Within HISS, Cs2Ac2Se3S [Pm] is found to have a computed E_gap of 3.54 eV.
Within HSE, CdHg2Zn2Te5 (cadmium mercury zinc telluride) [R3m, #160] (on the lattice of MgHg2Zn2Te5) is found to have a computed E_gap of 0.90 eV.
Within r2SCAN+D3(BJ), HfTi3N4 [Pm-3m] is found to have a computed E_gap of 0.00 eV.
the Ti-Ru-Zn compound Ti2RuZn [P4/mmm, #123] (-2% uniaxial strain along [001]) was studied in HSE, where its computed E_gap equals 0.00 eV.
Ga3AlSb4 (gallium aluminum antimonide) [P-43m, #215] (at 4 GPa) was studied in r2SCANh, where its computed E_gap equals 1.28 eV.
Within HSE, the Ru-Cu compound RuCu8 [I4/mmm, #139] (at 3 GPa) is found to have a computed E_gap of 0.00 eV.
HfMoSn2S8 (hafnium molybdenum tin sulfide) [C2/m, #12] (at 2 GPa) was studied in r2SCAN+SOC, where its computed E_gap equals 0.00 eV.
Y5SbAs4 [Immm, #71] was studied in HSE, where its computed E_gap equals 0.00 eV.
Within AM05, Cu2GeSe3 [P31m, #157] is found to have a computed E_gap of 0.00 eV. In the lab, Cu2GeSe3 (diamond type) shows a band gap of 0.8 eV.
Within DFT-LDA, the Ta-Zr compound TaZr2 [P6/mmm, #191] is found to have a computed E_gap of 0.00 eV.
the Ti-Pt-Ag compound TiPtAg [I4mm, #107] (on the lattice of TiNiAg) was studied in HSE12s, where its computed E_gap equals 0.00 eV.
In2Ga3As2Sb3 [R3m, #160] (+1% biaxial strain in the (10-10) plane, other dimensions held) was studied in GGA-PBEsol, where its computed E_gap equals 0.00 eV.